compound & system & method & remark & QCC C_Q for In-115 [MHz] & asymmetry parameter η of the electric field gradient tensor \\
\hline
underdense amorphous InGaZnO$_4$ of density 4.75 g/cm³ & In atom (bonded to 5 O; to 4 O without the defect; 2.97 Å from the defect) at an O vacancy (charge +2; the missing O was bonded to 1 In and 1 Ga; nearest metals In at 2.4 Å, Ga at 2.5 Å, In at 3.0 Å, Ga at 3.3 Å and Zn at 3.3 Å) & r²SCAN & such values missed their lab check, which had only other elements; a learned potential made the glass; includes a lasting rearrangement of the glass & -260 & 0.74 \\